Computed values

According to PBEsol ΔSCF on r2SCAN+rVV10 geometries, a surface Mo atom (bonded to O and 10 Mo, and to O of the adsorbate; 1.1 Å below the adsorbate-free surface's top heavy atom) beside intact adsorbed EtCOOH on O-covered Mo(110) (0.50 ML, threefold sites, 2×1) (coverage 0.89 per nm²) (remark: its lab check passed, but had no case like this) has an E$_B$(Mo 3d5/2) (E$_F$ = 0, calibrated to one experimental line) of 228.15 eV and a Mo 3d5/2 core-level shift with respect to the substrate line of 0.26 eV.